Q: What does rev-vdW-DF2 give for the band of the antisymmetric deformation of CH3 bonded to Si (6 modes per cell) at the reacting site before the step O-SiMe3* + Sn(NMe2)4 → O-Sn(NMe2)3* + SiMe3(NMe2) (earlier: SiMe3(NMe2) binds at O-H and loses NMe2 as HNMe2) on OH-terminated α-cristobalite SiO₂(101) with 4.9 single Si-OH groups per nm² (1.6 nm² cell) (remark: such values missed their lab check in r2SCAN+rVV10)?
A: The mean harmonic wavenumber weighted by IR intensity is 1414 cm⁻¹.